Calculated properties

* CsKF3 [P21/m]: DFT (r2SCAN) F–F nearest-neighbor distance 1.95 Å, K–F nearest-neighbor distance 2.60 Å, Cs–F nearest-neighbor distance 2.90 Å
* VCrGeC [P-3m1]: DFT (r2SCAN) Cr–C nearest-neighbor distance 2.02 Å, V–C nearest-neighbor distance 2.03 Å, V–Ge nearest-neighbor distance 2.63 Å
* Li2InCrO4 [I-4m2]: r2SCAN+U Cr–O nearest-neighbor distance 1.99 Å, Li–O nearest-neighbor distance 2.07 Å, In–O nearest-neighbor distance 2.09 Å
* TaV2C [Cmcm]: DFT (r2SCAN) V–C nearest-neighbor distance 2.18 Å, Ta–C nearest-neighbor distance 2.44 Å